Calculated properties

Calculations on the lithium mercury chloride Li2HgCl4 (space group I-42m) with PBEsol yield a formation energy of -1.33 eV per atom.

With r2SCAN, we obtain for the iron gallium arsenide Fe6GaAs (space group P-6m2) a magnetic moment per atom of 1.95 μ_B/atom.

With r2SCAN+rVV10, from the optical spectrum, we obtain for ScAuSi (space group P-6m2) a conduction-electron plasma energy of 1.52 eV.

With r2SCAN, we obtain for HfH (space group R3m) a crystallographic density Dx of 12.20 g/cm³, an energy relative to competing phases of 56 meV/atom, a cohesive energy per atom of 4.74 eV per atom and a total density of states (TDOS) at EF of 0.27 per eV per atom.

Calculations on the lithium barium fluoride LiBaF3 (space group Pm-3m) with r2SCAN, Reuss's bound at 300 K yield a bulk modulus in the Reuss approximation at T = 300 K from the r2SCAN meta-GGA of 70.9 GPa. In the lab, LiBaF3 (Pm-3m) shows a bulk modulus of 74.24 GPa (cubic, 293 K, adiabatic, from single-crystal elastic constants, ultrasonic pulse).

Calculations on the Y-Rh-Hg compound Y2RhHg (space group Fm-3m) with PBEsol yield a magnetic moment per atom of 0.00 μ_B/atom.

With r2SCAN, from the elastic constants, we obtain for the Ba-Au-Pb compound BaAuPb3 (space group I4mm) a polycrystalline longitudinal sound velocity of 2.42 km/s, a polycrystalline transverse sound velocity of 0.98 km/s and an elastic Debye temperature of 104 K.

With r2SCAN, we obtain for the lithium gallium fluoride LiGaF4 (space group P2/c) a magnetic moment per atom of 0.00 μ_B/atom.

With r2SCAN+rVV10, we obtain for the copper titanium sulfide Cu4TiS4 (space group I-42m) a magnetic moment per atom of 0.00 μ_B/atom.

With a learned potential, on a structure that the potential relaxed and DFT didn't, we obtain for Cs3HfTe3I (space group P63) a MLIP-relaxed volume (no DFT relaxation) of 43.70 Å3/atom, a MLIP formation energy (MLIP-relaxed structure, no DFT relaxation) of -1.339 eV per atom and a machine-learned force field energy above the hull of competing phases (MLFF-optimised geometry, not optimised by DFT) of 12 meV/atom.

With r2SCAN, we obtain for the calcium palladium titanium oxide Ca2PdTiO6 (space group C2/m) a formation energy of -2.52 eV per atom.

With r2SCAN, we obtain for Zn2ScNbO6 (space group R3) a polar well depth of 14.9 meV/atom and a ferroelectric switching barrier of 14.9 meV/atom.

With a calculation of masses (PBEsol's bands fitted to HSE06's, with spin-orbit coupling), we obtain for the barium silver sulfide BaAg2S2 (space group P-3m1) an assured Nv*K* for holes (HSE06) of 1.6 and an assured valence-band density of states effective mass at the HSE06 level of 1.05 m_0.

Calculations on Ge2TeI2 (space group R-3m) with optB86b-vdW yield an average volume per atom of 32.0 Å3/atom.

With the Bethe-Salpeter equation (on r2SCAN's bands), we obtain for the rubidium yttrium indium chloride Rb2YInCl6 (space group P21/c) an Eb^BSE (lowest singlet exciton) of 0.832 eV and a singlet-triplet splitting of the lowest excitons of 1035.2 meV.

With a learned potential, quasi-harmonic to first order, on a structure that the potential relaxed and DFT didn't, we obtain for the Na-Ho-In compound NaHoIn6 (space group Fm-3m) an average linear thermal expansion coefficient at 300 K (machine-learning potential) of 22.9 ×10⁻⁶ K⁻¹, a MLIP-predicted mode-averaged Gruneisen parameter at T = 300 K of 1.96, an αV KT (300 K, ML potential) of 3.31 MPa/K, an a-axis CTE at 300 K (MLIP) of 22.9 ×10⁻⁶ K⁻¹, a linear thermal expansivity parallel to b at T = 300 K (machine-learned force field) of 22.9 ×10⁻⁶ K⁻¹ and a thermal expansion coefficient along the c axis at 300 K from a machine-learned potential of 22.9 ×10⁻⁶ K⁻¹.

With r2SCAN+rVV10, we obtain for BeO8P2Sn (space group P-4) a formation energy of -2.28 eV per atom.

Calculations on Cl3GeLi (space group P63) with HSE06 yield a calculated Eg of 4.70 eV.

With r2SCAN+rVV10, we obtain for TlPO4 (space group Cmcm) a crystallographic density Dx of 6.44 g/cm³, an energy relative to competing phases of -34 meV/atom and a cohesive energy per atom of 4.69 eV per atom.

Calculations on Si4OCl4 (space group P2/m) with r2SCAN+D4 yield a calculated Kane energy at the minimum direct band gap of 1.88 eV.

Calculations on the strontium vanadium oxide Sr19V12O49 (space group P3) (NSP calculation) with r2SCAN yield a formation energy of -3.08 eV per atom.

Calculations on brannerite-type CdO6V2 (space group C2/m) with r2SCAN+rVV10 (remark: without LO-TO splitting) yield a maximum zone-center phonon frequency (no LO-TO splitting) of 913 1/cm.

Calculations on BaTiO2F2 (space group Cc) with r2SCAN yield a crystallographic density Dx of 4.93 g/cm³, an energy relative to competing phases of 33 meV/atom and a cohesive energy per atom of 6.08 eV per atom.

Calculations on the lithium beryllium boride LiBeB (space group Pnma) with r2SCAN yield a formation energy of -0.13 eV per atom.